Calculated properties

Crystal; Space group; Case; Method; Remark; Result; measured
AlBaGeH; P3m1; (0001) in-plane biaxial strain of -2%; LDA (VWN); doubtful; hole conductivity effective mass (directional harmonic mean) 0.224 m_e; -
3C-SiC; F-43m; -; DFT (PBE); -; hole conductivity effective mass (directional harmonic mean) 0.491 m_e; hole mass 0.45 m_e (3C)
zinc-blende ZnSe; F-43m; under 1 GPa; DFT (PBE); -; hole conductivity effective mass (directional harmonic mean) 0.223 m_e; ZnSe (F-43m) at ambient pressure: hole mass 0.6 m_e (density-of-states)
BeMgSe2; P3m1; -; DFT-LDA; -; hole conductivity effective mass (directional harmonic mean) 0.523 m_e; -
zinc-blende aluminum phosphide; F-43m; (001) in-plane biaxial strain of +1.5%; LDA (VWN); -; hole conductivity effective mass (directional harmonic mean) 0.331 m_e; -
NaN3; R-3m; -; mBJ; -; hole conductivity effective mass (directional harmonic mean) 2.886 m_e; -
GaN2Y; P3m1; (0001) in-plane biaxial strain of -1%; DFT (PBEsol); doubtful; hole conductivity effective mass (directional harmonic mean) 3.169 m_e; -
In2N3Sc; P-3m1; -; DFT (PBE); -; hole conductivity effective mass (directional harmonic mean) 0.425 m_e; -
germanium disulfide-II; -; -; DFT (PBEsol); -; hole conductivity effective mass (directional harmonic mean) 0.579 m_e; -
H2O2Zn; P-3m1; -; PBE+D3(BJ); doubtful; hole conductivity effective mass (directional harmonic mean) 1.256 m_e; -
antifluorite lithium sulfide; Fm-3m; (111) in-plane biaxial strain of +1.2%; GLLB-SC; -; hole conductivity effective mass (directional harmonic mean) 0.850 m_e; -
zinc-blende boron phosphide; F-43m; -; PBE+D4; -; hole conductivity effective mass (directional harmonic mean) 0.281 m_e; -
ordered Ga0.5Al0.5N; P3m1; (11-20) in-plane biaxial strain of +2%; DFT (PBEsol); -; "hole conductivity effective mass (directional harmonic mean) 0.542 m_e; Voigt–Reuss–Hill shear modulus 111.1 GPa; Hill-averaged Young's modulus 274.6 GPa; strain energy 10.41 meV atom⁻¹; mean biaxial stress (tension positive) 7.786 GPa"; -
CuBr (copper(I) bromide); P63mc; -; GFN1-xTB (tight binding); -; hole conductivity effective mass (directional harmonic mean) 2.302 m_e; CuBr (F-43m): hole mass 1.4 m_e (from emission band temperature shift, exciton-electron collision emission)
GeHfNi; F-43m; -; DFT (PBE); -; "hole conductivity effective mass (directional harmonic mean) 0.519 m_e; Voigt–Reuss–Hill shear modulus 82.71 GPa; Hill-averaged Young's modulus 208.5 GPa; elastic stiffness c11 248.7 GPa; elastic stiffness c12 93.28 GPa"; -
GaAl3N4; I-42m; -; r2SCAN meta-GGA; doubtful; hole conductivity effective mass (directional harmonic mean) 0.630 m_e; -
cubic ZnIn2S4; Fd-3m; on the lattice of CdIn2S4; DFT-LDA; -; hole conductivity effective mass (directional harmonic mean) 0.983 m_e; -
cristobalite-type boron arsenate; -; -; DFT-LDA; doubtful; hole conductivity effective mass (directional harmonic mean) 2.109 m_e; -
ordered Hg0.5Zn0.5S; P3m1; -; DFT (PBE); -; hole conductivity effective mass (directional harmonic mean) 0.157 m_e; -
antifluorite rubidium selenide; -; (001) in-plane biaxial strain of +2.4%; DFT (PBEsol); doubtful; hole conductivity effective mass (directional harmonic mean) 2.317 m_e; -
zinc-blende ZnTe; -; (001) in-plane biaxial strain of -0.5%; DFT-LDA; -; "hole conductivity effective mass (directional harmonic mean) 0.182 m_e; strain energy 0.316 meV atom⁻¹; mean biaxial stress (tension positive) -0.369 GPa"; unstrained ZnTe (F-43m): hole mass 0.6 m_e (300 K)
Hg2S3Zn; P3m1; -; r2SCAN meta-GGA; -; hole conductivity effective mass (directional harmonic mean) 0.147 m_e; -
Li2N2Si; I4/mmm; keeping the Li2CN2 lattice; DFT (PBE); -; hole conductivity effective mass (directional harmonic mean) 1.283 m_e; -
rock-salt strontium telluride; -; (110) in-plane biaxial strain of +1.2%; GLLB-SC; -; hole conductivity effective mass (directional harmonic mean) 0.419 m_e; -